Formula	Functional	Result
Ir Σ11(113) grain boundary with Si at interstitial site 1 and H substituted at the tight site	DFT (r2SCAN)	segregation energy per defect -0.6 eV; boundary energy -0.98 J/m²; excess volume 1.22 Å; specific resistance 0.791 fΩ m²
S-doped Cu Σ19(331) grain boundary (large-volume substitutional site, 2× cell)	r2SCAN (VASP, on a learned potential's structure, cutoff ev: 450, grain ang: 13, mesh ang: 32, relaxed ang: 9)	segregation energy per defect -0.81 eV; boundary energy 0.47 J/m²
Σ5(210) grain boundary in Mo with vacancies at both the loose and tight sites	LDA (VASP, on a learned potential's structure)	segregation energy per defect -2.19 eV; boundary energy 3.17 J/m²
Σ5(210) grain boundary in Cu (second structure) with C at interstitial site 2 and O substituted at the loose site	HSE06 (our DFT code, on a learned potential's structure, coarse mesh)	segregation energy per defect -0.9 eV; boundary energy -0.0400 J/m²